Calculated properties

| Formula | Space group | Method | Result |
|---|---|---|---|
| Li<sub>2</sub>MnN<sub>2</sub> | P-3m1 | DFT-r2SCAN | highest magnetic moment on any atom 2.59 Bohr magnetons; magnetization 0.00 T; E(lowest non-FM order) − E(FM) -8 meV per magnetic atom |
| Sc15MnC8 | P3m1 | DFT-r2SCAN | B<sub>0</sub> 79 GPa |
| In<sub>2</sub>Sn<sub>5</sub>Bi<sub>2</sub> | C2/m | r2SCAN+rVV10 | mean atomic volume 28.0 Å^3/atom |
| LiBC4N4 | P-43m | the study of doping limits (r2SCAN, against HSE06's band edges) | n-type Fermi-level pinning position below the conduction band edge 1.35 eV |